Computed values

With r2SCAN, we obtain for a Ti-on-Sc substitution in hexagonal Mg₂Sc₃Pd₃ [P6₃/mcm, hexagonal] (site fraction 1/12) a density of states within about 0.4 eV of the Fermi level of 0.725 states/eV per atom.